Formula  System  Theory  Remark  Transition level below conduction band (+1/0) [eV]  Transition level below conduction band (0/-1) [eV]  Transition level above valence band (+1/-1) [eV]  Transition level above valence band (+1/0) [eV]  Transition level above valence band (0/-1) [eV]
N occupying the oxygen site in underdense a-InGaZnO4 (ρ = 4.75 g cm⁻³)  where the host O had one 1.82 Å bond to Ga and two bonds to In of 2.15 and 2.16 Å  HSE06 (relaxed in HSE06)  a learned potential made the glass; not checked against measurements, and a related check on crystals missed; one site in one model  1.87  0.83  1.41  0.89  1.93